First-principles data

[hybrid DFT (HSE06)] Al_Hf in the Mo(110)/m-HfO₂(010)/Mo(110) stack, 8.2 Å from the electrode's outer plane at interface 1, in the monoclinic HfO2, at a site bonded to 7 O, 9.4×10¹³ per cm² (remark: one site in one model): charge state q(EF = EF,electrode) = -1 e, Bader electron transfer from the defect to the electrode = -0.25, d_min of the Al atom (bond to O) = 1.830 Å, Bader charge on Al = 2.58 e